DFT results

NbSiC2 (P-4m2) by PBEsol → volume 12 Å³/atom